First-principles data

[PBEsol] ThCr2Si2-type BaNi2As2(100) surface, 4.2 Å thick film: DOS near E_F (about ±0.2 eV) = 0.642 states/eV per atom
[PBE] ordered PdSi0.5Ge0.5(001) surface in P21, no. 4, 21.4 Å thick film: nearest-neighbor distance averaged over all atoms = 2.467 angstrom, distance between the top and bottom atomic planes of the slab = 20.27 angstrom, minimum distance between any two atoms = 2.370 angstrom
[PBE] ordered Sc0.5In0.5N(110) surface in P4/mmm, no. 123, 9.1 Å thick film: surface formation energy = 0.86 J/m^2
[PET-OMat-S (machine-learned potential)] MgAl in R-3m: E_form = 0.04 eV/atom
[PBE] zinc-blende boron nitride: calculated E_gap = 4.52 eV [experimental value: band gap = 6.1 eV (cubic)]
[SCAN] Cd2HgSTe2 in Imm2, (010) surface, 4.5 Å film (remark: doubtful: it includes the strain energy of another functional's geometry): surface formation energy = 0.20 J/m^2
[r2SCAN+rVV10] I1 P1 Pb1 Sr1 in R3m, no. 160, sheet, thickness of 2 layers (remark: doubtful): WF = 6.23 eV
[LAK] Al1 As1 In1 P1 in I212121, no. 24 (remark: doubtful: it includes the strain energy of another functional's geometry): E_form = -0.56 eV/atom